Computed values

Q: What does DFT (PBEsol) give for cubic perovskite SrNbO3 (Pm-3m)?
A: The density of states within about 0.4 eV of the Fermi level is 0.235 states/eV per atom.

Task: estimate the r2SCAN meta-GGA result for a Sn-for-Mg substitution in Mg2Ag (No. 139) (substituted fraction x = 1/18) (remark: doubtful).
Answer: density of states within about 0.4 eV of the Fermi level 0.258 states/eV per atom

Task: estimate the DFT (PBEsol) result for a neutral vacancy on the Ti sublattice (11-fold site) in Ti2Ga (No. 194) (calculated in a cell of 36 atoms).
Answer: density of states within about 0.4 eV of the Fermi level 1.079 states/eV per atom

Task: estimate the DFT (PBEsol) result for a B-for-C substitution in stage-1 LiC6 (doped with 5.56% boron).
Answer: density of states within about 0.4 eV of the Fermi level 0.148 states/eV per atom

Q: What does r²SCAN+rVV10 give for a Bi-for-Si substitution in ThRh2Si2 (No. 139) (substituted fraction x = 1/10)?
A: The density of states within about 0.4 eV of the Fermi level is 0.528 states/eV per atom.

Q: What does DFT (PBE) give for a Fe-for-Ru substitution in TiNbRu2 (No. 225) (substituted fraction x = 1/16) (remark: doubtful)?
A: The density of states within about 0.4 eV of the Fermi level is 0.773 states/eV per atom and the spin polarisation near the Fermi level is 7.95 %.

Q: What does r2SCAN meta-GGA give for a neutral native N interstitial in epsilon-Hf3N2 (calculated in a cell of 35 atoms)?
A: The density of states within about 0.4 eV of the Fermi level is 0.263 states/eV per atom.

Task: estimate the revPBE result for TiTaSi4 (No. 22).
Answer: density of states within about 0.4 eV of the Fermi level 0.285 states/eV per atom

Task: estimate the optB88-vdW result for SnCuO2 (No. 99) (remark: doubtful).
Answer: density of states within about 0.4 eV of the Fermi level 0.354 states/eV per atom

Task: estimate the BLYP result for neutral Y on the Pd site (site 2 of 3) in Y3Pd4 (No. 148) (calculated in a cell of 28 atoms).
Answer: density of states within about 0.4 eV of the Fermi level 0.593 states/eV per atom

Q: What does rev-vdW-DF2 give for an Al-for-Ge substitution (site 5 of 5) in Sn3Ge5CSi3 (No. 156) (doped with 6.67% aluminum)?
A: The density of states within about 0.4 eV of the Fermi level is 0.102 states/eV per atom.

Q: What does vdW-DF-cx give for a neutral vacancy on the Ru sublattice in RuO2 (No. 136) (calculated in a cell of 24 atoms)?
A: The density of states within about 0.4 eV of the Fermi level is 0.555 states/eV per atom.

Q: What does DFT-LDA give for WVS2Se2 (No. 156)?
A: The density of states within about 0.4 eV of the Fermi level is 0.384 states/eV per atom, the spin polarisation near the Fermi level is -9.48 % and the largest spin moment on one atom is 0.451 μB.

Task: estimate the DFT (PBEsol) result for a neutral vacancy on the C sublattice (site 1 of 3) in Hf8C5 (No. 166) (calculated in a cell of 26 atoms).
Answer: density of states within about 0.4 eV of the Fermi level 0.501 states/eV per atom

Q: What does DFT (PBEsol) give for a neutral vacancy on the Hf sublattice in HfTiIr2Si4 (No. 6) (calculated in a cell of 32 atoms)?
A: The density of states within about 0.4 eV of the Fermi level is 0.508 states/eV per atom.

Task: estimate the r²SCAN+rVV10 result for a neutral O interstitial in KSb2 (Fd-3m) (24-atom cell) (remark: doubtful: the k-mesh, or the interpolation on it, may be too coarse).
Answer: density of states within about 0.4 eV of the Fermi level 0.257 states/eV per atom